Computed values

[HSE06 hybrid DFT] Fe2CoCuN [P4/mmm], phosphorus dopant on a nitrogen site, 1-in-8 replacement: net spin moment of the cell = 57.56 μB, largest spin moment on one atom = 2.959 μB
[DFT-LDA] Sc2InN3 [Pmmm], neutral native nitrogen interstitial, 24-atom supercell (remark: doubtful: the moment doesn't fit the electron count, so bands are partly filled on this k-mesh): net spin moment of the cell = 0.634 μB, largest spin moment on one atom = 0.130 μB
[DFT (PBEsol)] platinum(II) sulfide [P4_2/m], boron dopant on a platinum site (site 1 of 3), 1-in-16 replacement (remark: doubtful: the moment doesn't fit the electron count, so bands are partly filled on this k-mesh): net spin moment of the cell = 0.851 μB, largest spin moment on one atom = 0.270 μB
[mBEEF] stillwellite-type strontium borophosphate, neutral hydrogen interstitial defect, 24-atom supercell: net spin moment of the cell = 1 μB
[AK13] Mg4CdZn3O8 [Pm], neutral missing zinc atom (site 3 of 3), 32-atom supercell: net spin moment of the cell = 2.001 μB, largest spin moment on one atom = 0.526 μB
[r²SCAN+D4] zinc selenite [Pnma], phosphorus dopant on an oxygen site (1-fold site), 8.33% P-doped: net spin moment of the cell = 1 μB, largest spin moment on one atom = 0.418 μB
[r2SCAN meta-GGA] copper metasilicate [Pmma], chromium dopant on a silicon site, 1-in-8 replacement (remark: not the ground state): net spin moment of the cell = 10 μB, largest spin moment on one atom = 1.668 μB
[DFT (PBEsol)] D03 Fe3Ga, mercury dopant on a gallium site, 12.5% Hg-doped: net spin moment of the cell = 48.24 μB, largest spin moment on one atom = 2.455 μB
[DFT (PBEsol)] CsZn4P2As [P4/mmm], neutral missing phosphorus atom, 32-atom supercell (remark: doubtful: the moment doesn't fit the electron count, so bands are partly filled on this k-mesh): net spin moment of the cell = 0.778 μB, largest spin moment on one atom = 0.052 μB
[r²SCAN+rVV10] CrGa3 [P42/mnm], neutral Ga vacancy (2-fold site), 32-atom cell (remark: doubtful): net spin moment of the cell = 3 μB, largest spin moment on one atom = 1.816 μB
[DFT-LDA] BaTl2S2 [R-3m], Cd substituting for Tl, 1 in 14 (remark: doubtful: the moment doesn't fit the electron count, so bands are partly filled on this k-mesh): net spin moment of the cell = 0.863 μB, largest spin moment on one atom = 0.243 μB
[r2SCAN meta-GGA] RbMgIrCl6 [P312], neutral fluorine interstitial defect, 27-atom supercell: net spin moment of the cell = 1 μB, largest spin moment on one atom = 0.282 μB
[AM05] Sr2CdAs2 [Cmc2_1], neutral missing arsenic atom (8-fold site), 30-atom supercell: net spin moment of the cell = 0.999 μB, largest spin moment on one atom = 0.078 μB
[r²SCAN+rVV10] Cu2ZnGeTe4 [I-42m], Zr substituting for Zn, 1 in 4 (remark: doubtful): net spin moment of the cell = 0.445 μB, largest spin moment on one atom = 0.239 μB
[r²SCAN+D3(BJ)] high-pressure δ-vanadium pentoxide, rhenium dopant on a vanadium site, 1-in-8 replacement: net spin moment of the cell = 2 μB, largest spin moment on one atom = 0.592 μB
[r²SCAN+D3(BJ)] WMoS3Se [P-6m2], V substituting for W (site 2 of 2), 1 in 6 (remark: doubtful): net spin moment of the cell = 0.203 μB, largest spin moment on one atom = 0.144 μB
[HISS] Mn4N3 [I4/mmm], Sn substituting for Mn (5-fold site), 1 in 20: net spin moment of the cell = 1.918 μB, largest spin moment on one atom = 3.964 μB
[r2SCAN meta-GGA] Ga2Al4N3P3 [Cm], iron dopant on a gallium site (4-fold site), 1-in-4 replacement: net spin moment of the cell = 5 μB, largest spin moment on one atom = 3.582 μB
[r²SCAN+rVV10] BaFeTeO6 [P312], neutral native tellurium interstitial, 27-atom supercell (remark: doubtful: the run may have ended in a false, metastable or unconverged electronic or spin state): net spin moment of the cell = 16 μB
[DFT (PBEsol)] NaAgGa2S4 [I-4], neutral Ga vacancy (site 1 of 2), 32-atom cell: net spin moment of the cell = 3 μB, largest spin moment on one atom = 0.282 μB
[r2SCAN meta-GGA] scheelite-type calcium molybdate, zirconium dopant on a calcium site, 1-in-4 replacement: net spin moment of the cell = 2 μB
[mTASK] langasite-type Ca3Al3Si2NbO14, lead dopant on an aluminum site, 1-in-6 replacement: net spin moment of the cell = 1 μB, largest spin moment on one atom = 0.285 μB
[DFT-LDA] Ba3W2O9 [R-3c], aluminum dopant on a tungsten site, 1-in-4 replacement: net spin moment of the cell = 3 μB, largest spin moment on one atom = 0.530 μB
[DFT (PBEsol)] In3PAs2 [P3m1], neutral missing arsenic atom (site 1 of 4), 48-atom supercell (remark: doubtful: the moment doesn't fit the electron count, so bands are partly filled on this k-mesh): net spin moment of the cell = 0.555 μB, largest spin moment on one atom = 0.035 μB
[r2SCAN meta-GGA] BaSr2CaTe4 [P2/m], antimony dopant on a tellurium site (next to 1 Ba, 2 Ca and 3 Sr), 1-in-16 replacement: net spin moment of the cell = 1 μB, largest spin moment on one atom = 0.531 μB
[N12] Y3MnAlS7 [P6_3], arsenic dopant on a sulfur site (site 3 of 3), 1-in-14 replacement (remark: not the ground state; doubtful: the moment doesn't fit the electron count, so bands are partly filled on this k-mesh): net spin moment of the cell = 8.502 μB, largest spin moment on one atom = 3.677 μB
[B3LYP] pseudo-hollandite TlCr5S8, neutral missing sulfur atom (site 2 of 4), 28-atom supercell (remark: not the ground state): net spin moment of the cell = 32 μB, largest spin moment on one atom = 3.403 μB
[HSE06 hybrid DFT] MnTi2O4 [I4_1/amd], neutral hydrogen interstitial defect, 28-atom supercell (remark: doubtful): net spin moment of the cell = 13 μB, largest spin moment on one atom = 4.450 μB
[DFT (PBEsol)] InAl3N4 [Amm2], neutral missing nitrogen atom (next to 3 Al and 1 In), 32-atom supercell (remark: doubtful): net spin moment of the cell = 0.497 μB, largest spin moment on one atom = 0.021 μB
[r²SCAN+rVV10] BaMnPtO6 [P312], neutral missing barium atom, 54-atom supercell: net spin moment of the cell = 4 μB, largest spin moment on one atom = 2.344 μB
[r2SCAN meta-GGA] Mg2TeO5 [C2/c], antimony dopant on a magnesium site, 1-in-12 replacement: net spin moment of the cell = 1 μB, largest spin moment on one atom = 0.194 μB
[BEEF-vdW] CdZn2S3 [Cm], neutral Zn vacancy (site 4 of 4), 36-atom cell (remark: doubtful: the moment doesn't fit the electron count, so bands are partly filled on this k-mesh): net spin moment of the cell = 0.752 μB, largest spin moment on one atom = 0.109 μB